DFT results

ScGe$_{2}$SbTe$_{5}$ in P3m1, #156, applied [1$\bar{1}$00]–[0001] shear of +4.5% by r2SCANh → calculated energy band gap 0.73 eV
MgCdZn$_{4}$O$_{6}$ in P3m1, #156 by HSE06@PBE → calculated energy band gap 1.80 eV
tetragonal lead titanate by LDA → calculated energy band gap 1.61 eV
Rb3Cl2Br in P-6m2, -2.4% uniaxial strain along [0001] by PBE+D3(BJ) → calculated energy band gap 4.33 eV
Co3Sn2Se2 in R-3m, on the lattice of Co3Sn2S2 by PBE → calculated energy band gap 0.00 eV
Ga$_{2}$Al$_{2}$N$_{3}$As in Cm, #8 by r²SCAN → calculated energy band gap 0.00 eV
CaCd$_{2}$As$_{2}$ in P$\bar{3}$m1, #164 by PBEsol → calculated energy band gap 0.27 eV
Co2Al13Ge in Amm2 by LAK → calculated energy band gap 0.00 eV
ordered Mg$_{0.2}$Zn$_{0.8}$S$_{0.6}$Se$_{0.4}$ in R3m, #160, uniaxially strained by +1.2% along [1$\bar{1}$00] by PBE → calculated energy band gap 1.40 eV
AgCo$_{2}$Al$_{6}$ in P4/mmm, #123, at 4 gigapascals by LDA → calculated energy band gap 0.00 eV
ordered Mg$_{0.5}$Zn$_{0.5}$SiO$_{3}$ in C2/c, #15 by HSE06 → calculated energy band gap 5.98 eV
ordered Cd$_{0.5}$Hg$_{0.5}$S in P3m1, #156 by PBE0@PBE → calculated energy band gap 1.68 eV
PbGe7 in P3m1 by RPBE → calculated energy band gap 0.00 eV
Hg5SSe2Te2 in Imm2, on the lattice of Cd5SSe2Te2 by LDA → calculated energy band gap 0.00 eV
In4N3As in Amm2, +2% biaxial strain in the (010) plane, other dimensions held by LAK → calculated energy band gap 0.00 eV
LuGa$_{2}$AlO$_{6}$ in Cm, #8, (001) in-plane biaxial strain of -3% by HSE06@PBE → calculated energy band gap 4.89 eV
GeSiC2 in P3m1 by GW (G0W0 from PBE) → calculated energy band gap 2.42 eV
TaVN$_{2}$ in Amm2, #38 by LDA → calculated energy band gap 0.00 eV
ordered KSn$_{0.5}$Ge$_{0.5}$Cl$_{3}$ in Pm, #6 by MS2 → calculated energy band gap 3.23 eV
Sr2AlNbO6 in P4/mmm, on the lattice of Sr2RuNbO6 by PBE → calculated energy band gap 2.16 eV
ordered In$_{0.125}$Ga$_{0.75}$Al$_{0.125}$N in Pm, #6, (010) in-plane biaxial strain of -0.5% by HSE06@PBE → calculated energy band gap 2.80 eV
HfSi$_{2}$O$_{6}$ in C222, #21 by PBEsol → calculated energy band gap 4.92 eV
Zr2N2O in Cc by HSE06 → calculated energy band gap 3.17 eV
ZrPt$_{7}$Si$_{5}$Ge$_{3}$ in Pm, #6 by MS2 → calculated energy band gap 0.00 eV